WC run on Al4PAs3 (Amm2) finished: orientationally averaged effective hole mass (harmonic average) = 0.254 m₀, shear modulus (VRH average) = 40.91 GPa, Hill Young's modulus E_H = 104.1 GPa, Poisson's ratio (Hill) = 0.272, empirical Vickers hardness estimate = 6.178 GPa
HSE06 run on CaIn2Sb (#123), under 4.5 GPa finished: volume = 24.8 A^3/atom
N12 run on Zr4FeNiAs2 (Pm) finished: E_f = -0.90 eV/atom
HSE06 run on HfTiNbSn (#99), -0.8% (001) biaxial strain finished: DOS within ~0.2 eV of E_F = 0.451 states/eV per atom, average Fermi velocity = 5.121 10⁵ m/s, energy relative to the unstrained structure = 1.668 meV/atom, mean in-plane stress σ_∥ (positive = tensile) = -1.763 GPa
PBEsol run on Ta2MoSi2 (#127) finished: E_f = -0.54 eV/atom
LDA run on Sb2STe2 (Cm), at 6 GPa finished: volume = 24.8 A^3/atom
PBEsol run on FeIr6Cu (#123), at the lattice parameters of FePt6Cu (remark: doubtful) finished: MCA energy (positive for easy-axis anisotropy) = -0.070 meV/atom, MAE density (easy axis if positive) = -0.786 MJ/m³
MACE-MPA-0 (machine-learned potential) run on Li4UO5 (#87), +2.25% (001) biaxial strain finished: lowest ω_opt(Γ) (< 0 if imaginary) = 106.0 1/cm
SOGGA11 run on Mo4ZrN4 (#87) finished: DOS within ~0.2 eV of E_F = 0.454 states/eV per atom
vdW-DF-cx run on K2IrF6 (P-3m1) finished: net magnetic moment μ = 0.11 μB per atom
HSE06+D3 run on WS2 (#187), under 2 GPa finished: change in cell volume = -4.474 %
MS2 run on GaB2P2Sb (#156) (remark: doubtful: it includes the strain energy of another functional's geometry) finished: E_f = 0.02 eV/atom
HSE06 run on Li9NSe3 (#221) finished: ρ = 2.842 g cm⁻³, mean nearest-neighbour (NN) spacing = 2.260 Å, lattice constant a = 5.679 Å, average Se-site bond length (10 nearest neighbors) = 2.656 Å
TPSS run on Ca8Pt (Fm-3m) (remark: doubtful) finished: DOS within ~0.2 eV of E_F = 0.938 states/eV per atom
r2SCAN+D3(BJ) run on Sn2VSSe5 (P3m1) finished: E_f = -0.54 eV/atom
PBEsol run on MgZnMo2O8 (#3) finished: average Mo-site bond length (6 nearest neighbors) = 1.942 Å